## HgAl2Se4 (I-42m)
HSE06 hybrid DFT results
calculated direct band gap: 2.29 eV

## CoSeO₃·H₂O (P2₁), element: Co
PBEsol+U+V (U and V by linear response) results
highest PBEsol+U+V on-site magnetic moment: 2.62 Bohr magnetons

## Mg₂Cr₃O₈ (P6₃mc)
r2SCAN+U results
mass density: 4.09 g/cm³
energy above the lowest-energy combination of other phases: 72 meV per atom

## B2 LuZn
r2SCAN meta-GGA results
shear modulus μ: 45.2 GPa
tensile modulus: 113 GPa